Calculated properties

crystal; case; method; E_mix (reference: InI and TlI sheets of the same type) [meV/atom]
Tl5InI6; 2D form; PET-OMAD-S (machine-learned potential); -0.856
TlInI2; 2D form; PET-OMAD-S (machine-learned potential); -1.456